Computed values

Within rev-vdW-DF2, the reaction Ni(CH2CHCH2)2* + H* → Ni(CH2CHCH2)* + CH3CHCH2* on Al/Ni-terminated NiAl(110) precovered with 10.7 H per nm² (0.94 nm² cell) (remark: this method missed its lab check on clean surfaces' barriers; the layer rearranges into a higher form than its reference, and a lower one may exist; the clean surface was searched harder than the layer) is found to have an energy of the transition state less that on the clean surface, both relative to the gas of 0.88 eV.

An O atom (bonded to 1 In and 3 Zn; 3.49 Å from the defect) at interstitial H (charge +1; as a hydroxyl; nearest metals Zn at 2.3 Å, Zn at 2.4 Å, Ga at 2.8 Å, Zn at 3.1 Å and Ga at 3.2 Å) in amorphous In-Ga-Zn oxide (In:Ga:Zn = 1:1:2) was studied in DFT-r2SCAN (remark: such values missed their lab check; a learned potential made the glass), where its quadrupole coupling C_Q of ¹⁷O equals 2.15 MHz and its field-gradient asymmetry η equals 0.85.

planar-constrained hexagonal h-ZnS with 41.7% of the cations replaced by Cd (stress-free, one quasi-random Zn28Cd20S48 cell) was studied in DFT-PBEsol (remark: not checked against measurements), where its energy relative to the wurtzite phase equals 272.9 meV per formula unit.

Within DD-PBE0 on HSE06 geometries, a vanadium-on-titanium substitution in rutile (TiO$_{2}$) (charge 0, spin 1/2, about C2v symmetry, nucleus: O with 1 V at 1.73 Å and 2 Ti at 2.11 to 2.12 Å, 1.73 Å from the atom with the most spin) (remark: its structure isn't quite that of the measured centre) is found to have an isotropic ¹⁷O hyperfine coupling a of 7.54 MHz, an axial ¹⁷O hyperfine coupling b (A∥ = a + 2b) of 2.69 MHz, a quadrupole coupling eQVzz/h of ¹⁷O of 1.02 MHz and a net spin on the atom (in its Voronoi cell) of -0.050 electrons.